| crystal | case | functional | remark | Cu 2p3/2 CLS relative to the substrate component [eV] |
|---|---|---|---|---|
| pristine Cu$_{2}$O(111) | surface Cu atom (bonded to O; 3.0 Å below the adsorbate-free surface's top heavy atom; one of 3 alike) beside reacted GaEt3 (split into C4H10Ga (on O) and C2H5CuO (with CuO from the slab, with no bond to the surface)), coverage 0.81 per nm² | PBEsol ΔSCF on r²SCAN+rVV10 geometries | its lab check passed, but had no case like this; another termination may be more stable; the surface is metastable, as it has a lower form; includes a rearrangement of the slab; other products may be lower; less sure for a transition metal in a compound | -0.06 |